{"formula": "Rb2PdS2", "sg": "Immm", "xc": "SCAN+rVV10", "calculated band gap [eV]": 1.38}
{"formula": "MgBiSbF12", "sg": "P1", "case": "-1.5% biaxial strain in the (001) plane", "xc": "rVV10", "energy relative to the unstrained cell [meV/atom]": 1.125, "mean in-plane stress, positive in tension [GPa]": -0.890}
{"formula": "tetragonal CdHgSnGeAs4", "sg": "I-4", "xc": "HSEsol", "volume [Å³/atom]": 26.0}
{"formula": "triclinic ZnCdAl2I8", "sg": "P1", "xc": "r2SCAN+D3(BJ)", "volume [Å³/atom]": 39.0}
{"formula": "cubic CaBa3", "sg": "Fm-3m", "xc": "PET-OMAD-S (machine-learned potential)", "shear modulus (Hill average) [GPa]": 5.12, "Young's modulus (Hill average) [GPa]": 13.04, "elastic constant C11 [GPa]": 13.16, "elastic constant C12 [GPa]": 7.79, "elastic constant C44 [GPa]": 7.88, "Poisson's ratio (Hill average)": 0.273}
{"formula": "tetragonal KNaCdSnS4", "sg": "I-4", "xc": "GGA-PBEsol", "volume [Å³/atom]": 26.3}
{"formula": "NbCo2Ti", "sg": "Fm-3m", "xc": "HSE03", "elastic constant C44 [GPa]": 98.14, "largest spin moment on one atom [μB]": 1.821, "Poisson's ratio (Hill average)": 0.284, "longitudinal speed of sound in a polycrystal [km/s]": 6.074, "transverse speed of sound in a polycrystal [km/s]": 3.334, "elastic Debye temperature [K]": 456.1}
{"formula": "orthorhombic MgVO3", "sg": "Cmcm", "case": "biaxial ε∥ = +0.8%, (100) plane", "xc": "GGA-PBEsol", "remark": "without LO-TO splitting", "highest zone-center phonon [cm-1]": 967}
{"formula": "trigonal WVS3Se", "sg": "P3m1", "case": "+1.5% biaxial (0001) strain at constant perpendicular cell length", "xc": "HSE06+D3(BJ)", "density of states within about 0.2 eV of the Fermi level [states/eV per atom]": 0.065, "spin polarisation near the Fermi level [%]": 56.71, "largest spin moment on one atom [μB]": 1.108, "energy relative to the unstrained cell [meV/atom]": 5.370, "mean in-plane stress, positive in tension [GPa]": 3.478}
{"formula": "tetragonal MgZr2Pd3", "sg": "P4/mmm", "xc": "LDA", "density of states within about 0.2 eV of the Fermi level [states/eV per atom]": 0.829}
{"formula": "tetragonal beryllium oxide", "sg": "P4_2/mnm", "case": "+2% biaxial (110) strain at constant perpendicular cell length", "xc": "Tersoff (force field)", "remark": "doubtful: the cell isn't fully relaxed", "energy relative to the unstrained cell [meV/atom]": 9.171, "mean in-plane stress, positive in tension [GPa]": 8.636}
{"formula": "monoclinic Cs5F4Cl", "sg": "C2/m", "case": "+1.12% shear, axes [100] and [010]", "xc": "HISS+SOC", "calculated band gap [eV]": 7.19}
{"formula": "hexagonal CsIrTe2", "sg": "P6_3/mmc", "xc": "optB88-vdW", "elastic Debye temperature [K]": 190.1}
{"formula": "triclinic CoHgC4N4Se3S", "sg": "P1", "case": "in the CdHgC4N4Se3S lattice", "xc": "PBEsol+DMFT", "largest lasting moment of a d shell in the paramagnet [μB]": 2.758, "largest instantaneous moment of a d shell [μB]": 2.817}
{"formula": "rhombohedral CsBrF2", "sg": "R-3m", "xc": "r²SCAN", "lowest optical phonon at the zone centre (negative if imaginary) [cm⁻¹]": 73.75, "mean electronic relative permittivity": 2.591, "long-wavelength refractive index (mean over directions)": 1.610, "birefringence (extraordinary less ordinary index)": 0.225}
{"formula": "monoclinic Cu2InGaO4", "sg": "C2/m", "xc": "EV93", "electron effective mass [m_e]": 0.47}
{"formula": "tetragonal Li2La4Pd3Pt3", "sg": "I4/mmm", "xc": "optB88-vdW", "density of states within about 0.4 eV of the Fermi level [states/eV per atom]": 0.412}
{"formula": "monoclinic InGaAlSbP4", "sg": "Pm", "xc": "GFN1-xTB (tight binding)", "highest zone-centre vibration of the computed cell [cm⁻¹]": 424.1}
{"formula": "cubic Au2In", "sg": "Fd-3m", "xc": "HISS", "remark": "without LO-TO splitting", "highest zone-center phonon [cm-1]": 210}
{"formula": "rock-salt CdS", "sg": "Fm-3m", "case": "+1% biaxial strain in the (110) plane, other dimensions held", "xc": "MACE-MPA-0 (machine-learned potential)", "lowest optical phonon at the zone centre (negative if imaginary) [cm⁻¹]": 100.3}
{"formula": "SnTeS4", "sg": "C2/m", "xc": "HSE06+D3", "lowest optical phonon at the zone centre (negative if imaginary) [cm⁻¹]": -90.59}
{"formula": "hexagonal Ni2Si3", "sg": "P6_3/mmc", "xc": "AM05", "remark": "without LO-TO splitting", "highest zone-center phonon [cm-1]": 386}
{"formula": "tetragonal InGa6P7", "sg": "I-4m2", "xc": "HISS", "calculated smallest direct gap [eV]": 2.475}
{"formula": "CuAu-ordered silver indium selenide", "xc": "GGA-PBEsol", "lowest optical phonon at the zone centre (negative if imaginary) [cm⁻¹]": 33.20}